{"formula": "TiMgTe", "sg": "P3m1", "xc": "r²SCAN+rVV10", "enthalpy of formation [eV atom⁻¹]": -0.65}
{"formula": "ZrAsF", "sg": "P4/nmm", "xc": "r²SCAN+rVV10", "enthalpy of formation [eV atom⁻¹]": -2.12}
{"formula": "Rh2ZnO5", "sg": "Pmn21", "xc": "r²SCAN", "enthalpy of formation [eV atom⁻¹]": -1.10}
{"formula": "BaZnTi2N4", "sg": "Ama2", "xc": "r²SCAN", "enthalpy of formation [eV atom⁻¹]": -1.28}
{"formula": "VCrAgO4", "sg": "P-1", "xc": "r²SCAN+U", "enthalpy of formation [eV atom⁻¹]": -1.91}
{"formula": "CoPd4B", "sg": "C2/m", "xc": "r²SCAN", "enthalpy of formation [eV atom⁻¹]": -0.10}
{"formula": "Sn3Sc2N4", "sg": "Pmm2", "xc": "r²SCAN+rVV10", "enthalpy of formation [eV atom⁻¹]": -0.94}
{"formula": "PtSi2P4", "sg": "P2/m", "xc": "r²SCAN+rVV10", "enthalpy of formation [eV atom⁻¹]": -0.39}
{"formula": "Fe2W4Ge", "sg": "Cmmm", "xc": "r²SCAN", "enthalpy of formation [eV atom⁻¹]": 0.08}
{"formula": "MnCr2Ge", "sg": "P21/m", "xc": "r²SCAN", "enthalpy of formation [eV atom⁻¹]": -0.04}
{"formula": "SrRe2O7", "sg": "C2/c", "case": "no spin", "xc": "r²SCAN", "enthalpy of formation [eV atom⁻¹]": -2.08}
{"formula": "W4Ti3B8", "sg": "P42mc", "xc": "r²SCAN", "enthalpy of formation [eV atom⁻¹]": -0.76}
{"formula": "Mo2ScN3", "sg": "Cm", "xc": "r²SCAN", "enthalpy of formation [eV atom⁻¹]": -1.08}
{"formula": "Mg3Y2C3", "sg": "P21/m", "case": "spin-paired calculation", "xc": "r²SCAN", "enthalpy of formation [eV atom⁻¹]": -0.18}
{"formula": "Al2BaS4", "sg": "I422", "xc": "r²SCAN", "enthalpy of formation [eV atom⁻¹]": -1.73}
{"formula": "V2SiO6", "sg": "C2", "xc": "r²SCAN+U", "enthalpy of formation [eV atom⁻¹]": -2.62}